DFT results

Sb_Si at the a-Ti0.50(Si,Ge)0.50/Si0.5Ge0.5 interface (wide sample 6, layer 4, site 1, nearest neighbors: 1 Ge, 3 Si) was studied in a tunnelling model on r2SCAN (VASP, relaxed, k points: 3, spin orbit: False), where its log10 of the specific contact resistivity in Ω·cm² equals -9.25.

Within PET-MAD (a learned potential), Ge hopping along O-Si⁴⁺-CH2(for O) in amorphous SiO2, model E (around 31: Si-O-Si 120° and 120°) is found to have a formation energy referenced to the atom in crystalline Si of 3.22 eV and a migration barrier height ΔEm of 1.26 eV.

Sn_Ge at the a-Ti0.50(Si,Ge)0.50/Si0.5Ge0.5 contact (plane 5, site 8, 1 Ge + 3 Si neighbours, wide sample 2) was studied in a tunnelling model on HSE06 + SOC, where its log10 of the specific contact resistivity in Ω·cm² equals -8.56.

Within PET-MAD (a learned potential), Be migration along O-Si⁴⁺-O at the Si(001)/SiO2 interface (model B, around site 21, Si-O-Si angles 150° and 141°) is found to have a reaction energy ΔE for the diffusion step of -0.645 eV and a migration barrier height ΔEm of 1.08 eV.